DFT results

Q: What does HSE06 band edges on the r2SCAN+rVV10 line-up give for a wurtzite Al₀.₆₇Sc₀.₃₃N(0001) capacitor with short-circuited Pt(111) electrodes (8 cation planes thick, ordered alloy with zigzag chains of the rarer cation, fcc Pt strained to fit the film, single domain, with 1 N added for each outermost cation at its top interface, polarized away from the top interface) (remark: this method missed its lab check; an interface reacted)?
A: The electron barrier (interface that the polarization points away from) is 2.58 eV, the electron barrier (interface that the polarization points toward) is 2.46 eV, the hole barrier (interface that the polarization points away from) is 1.60 eV and the hole barrier (interface that the polarization points toward) is 1.72 eV.

Q: What does RPBE//rev-vdW-DF2 give for the reaction CH3C(O)CHC(CH2)O* + O* → CH2C(O)CHC(CH2)O* + OH* on Mo(111)?
A: The activation barrier from the separately adsorbed reactants is 0.65 eV.

Task: estimate the PBEsol on r2SCAN+rVV10 geometries result for a wurtzite Al₀.₆₇Sc₀.₃₃N(0001) capacitor with short-circuited Al(111) electrodes (8 cation planes thick, ordered alloy with zigzag chains of the rarer cation, fcc Al strained to fit the film, abrupt single-domain model, with 1/3 F added for each outermost cation at its top interface, polarized away from the top interface) (remark: the same calculation in HSE06 missed its lab check; an electrode reconstructed).
Answer: electron barrier (interface that the polarization points away from) 1.37 eV, electron barrier (interface that the polarization points toward) 0.74 eV, hole barrier (interface that the polarization points away from) 1.26 eV and hole barrier (interface that the polarization points toward) 1.90 eV

Q: What does HSE06 on r2SCAN geometries give for an In atom (bonded to 5 O; 2.54 Å from the defect) at an O vacancy (charge 0; the missing O was bonded to 3 In and 1 Zn; nearest metals Zn at 1.6 Å, In at 1.9 Å, In at 2.5 Å, In at 2.9 Å and In at 3.1 Å) in non-crystalline In–Ga–Zn oxide with [In]:[Ga]:[Zn] = 3:1:2 (remark: such values missed their lab check, which had only other elements; a learned potential made the glass; it may ionize in a larger cell)?
A: The quadrupole coupling C_Q of ¹¹⁵In is 224 MHz.

Task: estimate the transition-state theory on HSE06-D3(BJ)//r2SCAN+rVV10 result for the reaction O-H* + Ru(EtCp)(dmpd) → O-Ru(EtCp)* + Hdmpd (Ru(EtCp)(dmpd) = (2,4-dimethylpentadienyl)(ethylcyclopentadienyl)ruthenium) at a full inhibitor layer of (dimethylamino)trimethylsilane (bound by SiMe3(NMe2) + H* → SiC3H9* + C2H7N; 0.7 per nm²) on methylated a-SiO₂ (SiOCH model) with 2.8 Si-CH₃ and 1.4 OH per nm² (surface cell area 1.45 nm², p = 10 Pa) (remark: not checked against measurements; one patch of a glass that a learned potential made; the slab may have a lower form; with estimated vibrations).
Answer: Arrhenius activation energy of desorption of the gaseous product (250 °C) 1.37 eV and log10 of the rate constant of desorption of the gaseous product in s⁻¹ (250 °C) 6.6

Task: estimate the r2SCAN ΔSCF result for P_Al in α-Al₂O₃ (space group R3̄c) (charge -2, atom: P with 3 O at 1.93 to 1.94 Å and 1 Al at 2.51 Å, part of the defect) (remark: such values missed their lab check, which had only other elements).
Answer: core-level P 2p binding-energy shift (relative to P on Al's site at charge +2) -7.55 eV, initial-state part of the P 2p shift (relative to P on Al's site at charge +2) -7.65 eV and final-state (screening) part of the P 2p shift (relative to P on Al's site at charge +2) 0.10 eV

Task: estimate the r2SCAN + T-matrix and Boltzmann transport result for Co_Ga in ZnInGaO₄ (zinc indium gallium oxide) (space group R3m) (ordered model, charge state 0, 2 unpaired spins, defect density 1e20 cm^-3, relaxation time approximation at 300 K) (remark: this method missed its lab check; leaves out scattering by the defect's spin or reorientation; the real, disordered material conducts heat much less well).
Answer: phonon frequency (below which 50% of the heat is carried) 1.7 THz and phonon mean free path (below which 50% of the heat is carried) 180 nm

Task: estimate the ωB97M-V/SMD//B3LYP-D4 with no outer waters result for the aqueous equilibrium [MoF2(OH)2(H2O)2] + HF ⇌ [MoF3(OH)(H2O)2] + H2O (remark: not checked against measurements, and ωB97M-V/SMD's mean absolute error on binding constants is 8.1 log units).
Answer: log10 of the equilibrium constant at 25 °C 6.5 and standard Gibbs energy of reaction at 25 °C -37.3 kJ/mol

Task: estimate the LAK on r2SCAN geometries result for 4H-SiC (P63mc) with B on 1.56% of the C sites (7.6×10²⁰ cm⁻³) (periodic array of neutral dopants, site beside 4 Si (quasi-cubic), at the undoped r2SCAN lattice, site symmetry 3m, no spin-orbit coupling) (remark: not checked against measurements; another form is close in energy, and other methods may prefer it; its carriers are neither clearly free nor bound; the valence band edge is ill-defined).
Answer: shift on doping of the lowest level into which the valence band edge splits (minority spin) -0.202 eV, spectral weight of the lowest level into which the valence band edge splits (minority spin) 43 %, shift on doping of the second-lowest level into which the valence band edge splits (minority spin) 0.287 eV and spectral weight of the second-lowest level into which the valence band edge splits (minority spin) 56 %

Q: What does transition-state theory on rev-vdW-DF2//r2SCAN+rVV10 give for bis(ethylcyclopentadienyl)ruthenium adsorbed on a full inhibitor layer of pyridine (bound by pyridine + H* → C5H6N*; 1.4 per nm²), less one molecule per cell, on amorphous TiO2 with 4.1 OH per nm² (1.46 nm² cell, gas at 10 Pa) (remark: not checked against measurements; one patch of a glass that a learned potential made; with estimated vibrations)?
A: The log10 of the equilibrium fractional coverage by the intact molecule, ignoring reactions (250 °C) is -7.4.

Q: What does r2SCAN+rVV10 give for tricarbonyl(trimethylenemethane)ruthenium adsorbed on a full inhibitor layer of aniline (bound by aniline + OH* → C6H6N* + H2O; 3.9 per nm²) on a-Ta₂O₅ with a surface OH coverage of 4.7 per nm² (A = 1.27 nm² per cell) (remark: one patch of a glass that a learned potential made; the slab has a lower form)?
A: The shortest distance from the molecule's C to an inhibitor's H is 2.69 Å, the height of the precursor's Ru above the undisturbed layer's top heavy atom is 0.5 Å and the net Bader charge of the adsorbed molecule is -0.04 e.

Task: estimate the LAK on r2SCAN geometries result for an In atom (bonded to 4 O and 1 H; to 5 O without the defect; 1.92 Å from the defect) at an O vacancy holding one H (charge +1; as H on metal; the missing O was bonded to 1 In and 2 Zn; nearest metals Zn at 1.9 Å, In at 2.0 Å, Zn at 2.0 Å, In at 3.2 Å and Zn at 3.3 Å) in amorphous In-Zn oxide (In:Zn = 1:2) (remark: such values missed their lab check, which had only other elements; a learned potential made the glass).
Answer: quadrupole coupling C_Q of ¹¹⁵In 172 MHz

Task: estimate the rev-vdW-DF2 result for the band of the wag of AsH2 bonded to Ge (one mode per cell) at the reacting site after the step AsH3(g) → AsH2* + H* (at neighbouring atoms of two dimers in one row (bare Ge and bare Ge)) on clean 2×1-reconstructed Si(001) surface (in-plane cell area of 2.4 nm²) (remark: the product may have lower forms).
Answer: harmonic wavenumber 565 cm-1

Task: estimate the r2SCAN+rVV10 result for the reaction N-H* + HfCl4 → N-HfCl3* + HCl at a full inhibitor layer of HCOOH (bound by HCOOH + NH2* → CHO2* + NH3; 4.3 per nm²) on amorphous Si₃N₄ surface with 4.3 NH₂ nm⁻² and 4.3 NH nm⁻² (A = 1.16 nm² per cell) (remark: one patch of a glass that a learned potential made; the slab has a lower form).
Answer: Bader charge of the reacting N atom at the transition state -2.10 e, Bader charge of the reacting H atom at the transition state 0.39 e, Bader charge of the reacting Hf atom at the transition state 2.44 e and Bader charge of the reacting Cl atom at the transition state -0.47 e

Task: estimate the r2SCAN+rVV10 result for Be/O co-substituted B1-GaN (Be on 2.08% of cation sites, O on 2.08% of anion sites) (cell and ions relaxed to zero stress, single Ga₄₇BeN₄₇O SQS cell) (remark: not checked against measurements).
Answer: lattice constant a 4.207 Å

Q: What does r2SCAN-D4//ωB97X-D3(BJ) give for gaseous CoF (name: cobalt monofluoride) (remark: a ground state's spin is unsure)?
A: The electronic energy of the quintet relative to the triplet is 0.18 eV.

Q: What does HSE06 hybrid DFT give for Nᵢ in baddeleyite-type HfO₂ (charge 0, spin 1/2, about C1 symmetry, nucleus: O with 3 Hf at 2.04 to 2.11 Å, 3.18 Å from the atom with the most spin)?
A: The isotropic ¹⁷O hyperfine coupling a is -2.11 MHz, the axial ¹⁷O hyperfine coupling b (A∥ = a + 2b) is -0.94 MHz, the net spin on the atom (in its Voronoi cell) is 0.004 electrons and the net p spin on the atom (in its PAW sphere) is 0.003 electrons.

Q: What does r2SCAN+rVV10//rev-vdW-DF2 give for CH₃CHNCH₃* -> CH₃CNCH₃* + H* on RhSi(011) with the MnP structure, Si-terminated, in the b < a < c setting (remark: not checked against measurements)?
A: The reaction energy (each species adsorbed separately) is -0.04 eV.

Task: estimate the HISS result for H_i near the pseudomorphic Si₀.₅Ge₀.₅/Si(001) interface (interface 1, 6.8 Å deep in Si, 2 bonded Si neighbours when charged +1, 1 when charged -1) (remark: one site in one model; the same calculation in HSE06 missed its lab check).
Answer: effective correlation energy U (charge 0) -0.26 eV

Task: estimate the ωB97M-V//ωB97X-D3(BJ) result for H⁺ fragment ion production via e⁻ + As(O)H → AsO + H⁺ + 2e⁻ in the gas phase (remark: not checked against measurements).
Answer: thermochemical threshold energy at 0 K 15.93 eV

Task: estimate the ωB97M-V//PBE0-D3(BJ) result for the gas-phase reaction Mo(NtBu)2(StBu)2 + SiH4 → Mo(NtBu)2H(StBu) + SiH3(StBu) (remark: not checked against measurements).
Answer: activation enthalpy at 298 K (one step, from separated reactants) 90.4 kJ/mol, Gibbs energy of activation at 298 K and 1 bar (one step, from separated reactants) 137 kJ/mol, Gibbs energy of activation at 500 K and 1 bar (one step, from separated reactants) 169 kJ/mol and Gibbs energy of activation at 700 K and 1 bar (one step, from separated reactants) 200 kJ/mol

Q: What does scalar-relativistic MP2 give for the Li + Cs system (two neutral atoms in free space) (lowest-energy state found, zero impact parameter, as a function of c.m. collision energy) (remark: not checked against measurements; less sure, as one determinant describes the pair poorly)?
A: The distance of closest approach (at 1 eV) is 2.402 Å and the distance of closest approach (at 3 eV) is 1.924 Å.

Q: What does r2SCAN with HSE06 band edges give for Clᵢ in cubic O₃Sc₂ (space group Ia3̄) (remark: a lower state may be missing; the host's gap may be too narrow)?
A: The transition level above valence band (+1/-1) is 1.86 eV and the transition level below conduction band (+1/-1) is 3.83 eV.

Task: estimate the PBE0-D3(BJ)/SMD//B3LYP-D4 result for the aqueous cleavage of the Ti-N bond of Ti(NH2)3-NHTi(NH2)3 (a cluster model of a nitrogen-rich nitride of Ti) by HF with H3O⁺ (3 further explicit waters, etchant at 1 mol/L, its parts already together, a path on which the metal first binds the new group) (remark: this method missed its lab check; the vibrations don't confirm a saddle; a lower path may exist; the metal has fewer neighbors than in many solids, so may react far more easily than its film; the metal may hold too few waters; ωB97M-V's barriers on metals are below measured ones; forms with a further bridge, which can be much lower, were left out).
Answer: Gibbs energy barrier at 25 °C (largest rise from the reactants or any minimum reached first) 120.1 kJ/mol and log10 of the Eyring rate per bond in s⁻¹ (25 °C, 1 mol/L of preassociated etchant) -8.2